Ca2Mg2Zn (C2/c) by r2SCAN meta-GGA -> plasma frequency 3.78 eV, rms Fermi velocity 4.72 ×10⁵ m/s, resistivity times mean free path 17.6 ×10⁻¹⁶ Ω m², lowest plasma frequency 2.92 eV, highest plasma frequency 4.48 eV, resistivity times mean free path along best axis 12.9 ×10⁻¹⁶ Ω m²
Mg3AgAl3Ge2 (P-62m) by r2SCAN meta-GGA -> interband ε2 (3 eV) 28, interband ε2 (5 eV) 5.4
CaAl12Si4O27 (P-3) by GW (G0W0 from r2SCAN) -> theoretical band gap 9.11 eV
Sr3Zn4Si4 (Immm) by r2SCAN meta-GGA -> interband ε2 (0.5 eV) 12, interband ε2 (0.75 eV) 15, interband ε2 (1 eV) 13, interband ε2 (1.25 eV) 14, interband ε2 (1.5 eV) 8.4, interband ε2 (2 eV) 12
Cu4Au4Zn3 (Immm) by r2SCAN meta-GGA -> states at Fermi level with spin-orbit coupling 0.27 per eV per atom
RbCaI3 (Cmcm) by r2SCAN+rVV10 -> mean electron mass 0.67 m_e
ScPtZnIn (F-43m) by r2SCAN meta-GGA -> shear modulus 27.5 GPa, Young's modulus 76.7 GPa, Poisson ratio 0.39, density 9.95 g/cm³, hydrostatic bulk modulus 121 GPa, universal anisotropy index 12
Na4MoO5 (P-1) by r2SCAN meta-GGA -> electron density of states mass 15 m_e, effective density of conduction states at 300 K 1.4e+21 per cm³, distance to the next conduction band 0.00 eV, hole density of states mass 25 m_e, effective density of valence states at 300 K 3.1e+21 per cm³, distance to the next valence band 0.00 eV
Hf4CoCu (P4/mmm) by r2SCAN meta-GGA -> interband ε2 (0.5 eV) 58, interband ε2 (0.75 eV) 45, interband ε2 (1 eV) 35, interband ε2 (1.25 eV) 30, interband ε2 (1.5 eV) 27, interband ε2 (2 eV) 22
β-Ag2HgI4 by r2SCAN shifted to the HSE06 gap with spin–orbit coupling -> refractive index at long wavelengths 2.28, electronic permittivity 5.22, refractive index at 589 nm 2.59, birefringence at long wavelengths 0.007, birefringence at 589 nm 0.025, onset of direct absorption at 1 per μm 2.01 eV
Zn7V3O12(SO4)(OH)3 (P6_3mc) by r2SCAN shifted to the HSE06 gap -> refractive index at long wavelengths 1.94, electronic permittivity 3.78, refractive index at 589 nm 1.99, birefringence at long wavelengths 0.012, birefringence at 589 nm 0.015, Abbe number 27
Y2Rh5Sb3 (Cmc2_1) by r2SCAN meta-GGA -> mean Bader basin volume (Y) 14.8 Å³, mean Bader basin volume (Rh) 20.0 Å³, mean Bader basin volume (Sb) 20.6 Å³
TmNiSn (Pnma) by r2SCAN meta-GGA -> bulk modulus 103 GPa
ZrMo2 (P6_3/mmc) by r2SCAN meta-GGA -> resistivity times mean free path along worst axis 14.3 ×10⁻¹⁶ Ω m²
YSc5Mg4 (P4/mmm) by r2SCAN meta-GGA -> electrons per atom (filled shells, Y 4d) 2.3, band centre from the Fermi level (filled shells, Y 4d) -0.86 eV, electrons per atom (filled shells, Sc 3d) 2.0, band centre from the Fermi level (filled shells, Sc 3d) -0.86 eV
C12H7LaN2O7 (Cc) by r2SCAN+rVV10 -> electron mass (along b) 1.6 m_e, electron mass (along c) 2.2 m_e
Sr5CaMg4 (P4/mmm) by r2SCAN meta-GGA -> nearest neighbours (Sr–Mg) 3.62 Å, nearest neighbours (Sr–Ca) 4.12 Å
hexagonal NiS by r2SCAN meta-GGA -> distance to the next valence band of its spin 0.00 eV
CaLaAg (P-62m) by r2SCAN meta-GGA -> nearest neighbours (Ca–Ag) 3.06 Å, nearest neighbours (La–Ag) 3.40 Å
CaFe4(PO4)4 (P-1) by r2SCAN+U -> mean Bader basin volume (Ca) 12.4 Å³, mean Bader basin volume (Fe) 10.6 Å³, mean Bader basin volume (P) 2.8 Å³, mean Bader basin volume (O) 16.7 Å³
Sc4Hf3NbN8 (R-3m) by r2SCAN meta-GGA -> reflectance (450 nm) 10 %, reflectance (550 nm) 67 %, reflectance (633 nm) 82 %, reflectance (650 nm) 83 %
Ba2MoO3F4 (Cc) by r2SCAN shifted to the HSE06 gap -> onset of direct absorption at 1 per μm 4.71 eV, theoretical onset above band gap 0.01 eV, onset of direct absorption at 10 per μm 5.11 eV, direct absorption at 589 nm 0.00 per μm, efficiency of an ideal solar cell 0.5 μm thick by direct absorption 0.0 %
C9H13N3O (P-1) by r2SCAN+rVV10 -> energy of formation -0.15 eV/atom
SrAgZn (Pnma) by r2SCAN meta-GGA -> unscreened plasma energy of free electrons 4.51 eV, least unscreened plasma energy over polarisations 3.51 eV, lowest plasmon 8.55 eV, plasmonic quality −ε1/ε2 at 633 nm 0.60, sunlight absorbed by an opaque piece 31 %, daylight through a 10 nm film 29 %
Sr2CoN2 (I4/mmm) by r2SCAN meta-GGA -> gap slope with pressure -33.3 meV/GPa, theoretical gap slope with log volume 2.49 eV, theoretical least direct gap slope with log volume 1.17 eV, log moment slope with log volume 0.14, hydrostatic bulk modulus 74.7 GPa
TiCuSn4 (P4/mcc) by r2SCAN meta-GGA -> nearest neighbours (Cu–Cu) 2.76 Å, nearest neighbours (Ti–Ti) 2.76 Å, nearest neighbours (Cu–Sn) 2.88 Å
RbTlPb2F6 (Amm2) by r2SCAN with spin–orbit coupling -> valence spin splitting 26 meV, valence spin splitting coefficient α 0.32 eV Å, conduction spin splitting 5 meV, conduction spin splitting coefficient α 0.18 eV Å
Sr2SeS (P4/mmm) by r2SCAN+rVV10 -> mean Bader charge (Sr) 1.51 e, mean Bader charge (Se) -1.49 e, mean Bader charge (S) -1.53 e
C9H6F3NOS (P2_1) by r2SCAN+rVV10 -> distance to the next valence band 0.00 eV
La2NiSb2 (P63/mmc) by r2SCAN+rVV10 -> interband ε2 (3 eV) 10, interband ε2 (5 eV) 9.8
Ac2BiNiO6 (C2/m) by r2SCAN+U -> field gradient Vzz (Bi) -3.58 ×10²¹ V/m², field gradient's asymmetry (Bi) 0.95, quadrupole coupling size (Bi) 36.6 MHz, highest NQR line (Bi) 5.62 MHz, field gradient Vzz (Ni) 2.25 ×10²¹ V/m², field gradient's asymmetry (Ni) 0.04
ZrNi2Sn2 (P4/nmm) by r2SCAN meta-GGA -> mean Bader charge (Zr) 1.57 e, mean Bader charge (Ni) -0.69 e, mean Bader charge (Sn) -0.09 e